DFT results

r2SCAN+rVV10 predicts that NaPb₂YBr₈ (space group P2/m) has a mean Bader charge (Na) of 0.88 e, a mean Bader charge (Pb) of 1.22 e, a mean Bader charge (Y) of 2.10 e and a mean Bader charge (Br) of -0.68 e. r2SCAN gives Ca₂IrB₁₀ (space group Pbam) a mean Bader charge (Ca) of 1.52 e, a mean Bader charge (Ir) of -0.56 e and a mean Bader charge (B) of -0.25 e. r2SCAN predicts that Ti5Si4 (space group P41212) has a mean Bader charge (Ti) of 1.23 e and a mean Bader charge (Si) of -1.54 e. r2SCAN predicts that CoFeS₃ (space group Cmc2₁) has a mean Bader charge (Co) of 0.63 e, a mean Bader charge (Fe) of 0.83 e and a mean Bader charge (S) of -0.49 e. r2SCAN+rVV10 predicts that K₄LaAc₃Te₈ (space group R3̄m) has a mean Bader charge (K) of 0.80 e, a mean Bader charge (La) of 1.78 e, a mean Bader charge (Ac) of 1.92 e and a mean Bader charge (Te) of -1.34 e. r2SCAN predicts that ZrPd7Sb2 (space group I4/mmm) has a mean Bader charge (Zr) of 1.82 e, a mean Bader charge (Pd) of -0.41 e and a mean Bader charge (Sb) of 0.52 e. r2SCAN predicts that SrMg₂Al₂N₄ (space group Cm) has a mean Bader charge (Sr) of 1.48 e, a mean Bader charge (Mg) of 1.68 e, a mean Bader charge (Al) of 2.46 e and a mean Bader charge (N) of -2.44 e. r2SCAN+rVV10 gives Tl₄CeU₃S₁₂ (space group Im3̄m) a mean Bader charge (Tl) of 0.72 e, a mean Bader charge (Ce) of 1.95 e, a mean Bader charge (U) of 2.17 e and a mean Bader charge (S) of -0.95 e. r2SCAN+U predicts that MgIn₂VO₆ (space group P1) has a mean Bader charge (Mg) of 1.76 e, a mean Bader charge (In) of 1.96 e, a mean Bader charge (V) of 2.23 e and a mean Bader charge (O) of -1.32 e. r2SCAN predicts that WCr4Ga (space group F-43m) has a mean Bader charge (W) of -0.23 e, a mean Bader charge (Cr) of 0.06 e and a mean Bader charge (Ga) of 0.01 e. r2SCAN predicts that CuHf₂S₄ (space group Fd3̄m) has a mean Bader charge (Cu) of 0.59 e, a mean Bader charge (Hf) of 2.11 e and a mean Bader charge (S) of -1.20 e. r2SCAN+rVV10 predicts that C₂₂H₁₄Br₂N₂ (space group Pnc2) has a mean Bader charge (C) of 0.08 e, a mean Bader charge (H) of 0.07 e, a mean Bader charge (N) of -1.28 e and a mean Bader charge (Br) of -0.06 e. r2SCAN+rVV10 predicts that V4SiTe4 (space group Pbam) has a mean Bader charge (V) of 0.96 e, a mean Bader charge (Si) of -1.20 e and a mean Bader charge (Te) of -0.66 e. r2SCAN+rVV10 gives BaYAgTe₃ (space group P2₁/m) a mean Bader charge (Ag) of 0.05 e, a mean Bader charge (Ba) of 1.41 e, a mean Bader charge (Y) of 1.87 e and a mean Bader charge (Te) of -1.11 e. r2SCAN gives Ba2B2O5 (space group Immm) a mean Bader charge (Ba) of 1.63 e, a mean Bader charge (B) of 2.41 e and a mean Bader charge (O) of -1.62 e. r2SCAN gives Pd₈SiAs₂ (space group C2/m) a mean Bader charge (Pd) of -0.15 e, a mean Bader charge (Si) of 0.88 e and a mean Bader charge (As) of 0.15 e.